Calculated properties

Sr2ScPt4Zn3 [#115] was studied in r2SCAN meta-GGA, where its mean Bader effective charge Q_B of Sr equals 1.41 e, its mean Bader effective charge Q_B of Sc equals 1.59 e, its mean Bader effective charge Q_B of Pt equals -1.27 e and its mean Bader effective charge Q_B of Zn equals 0.22 e.
Pt5AuZn2 [Pbam] was studied in r2SCAN meta-GGA, where its mean Bader atomic volume of platinum equals 16.8 Å3, its mean Bader atomic volume of gold equals 16.8 Å3 and its mean Bader atomic volume of zinc equals 10.0 Å3.
SrYAgS3 [#63] was studied in r2SCAN meta-GGA, where its calculated electronic band gap equals 2.12 eV.
BaNi3Ga2 [C2/m] was studied in r2SCAN meta-GGA, where its interband imaginary permittivity ε″ at 3 eV equals 7.9 and its interband imaginary permittivity ε″ at 5 eV equals 6.2.